PBEsol predicts that monoclinic In2C3N6 (C2/m, monoclinic) (-1.5% [100] uniaxial strain) has an E_strained − E_unstrained of 0.582 meV atom⁻¹ and a σ_uniaxial (tensile > 0) of -1.091 GPa.
rVV10 gives trigonal Ga6In2Se7S (P3m1, trigonal) (biaxially strained by +1% in the (0001) plane) an E_strained − E_unstrained of 1.436 meV atom⁻¹ and a mean in-plane normal stress in the tension-positive convention of 0.829 GPa.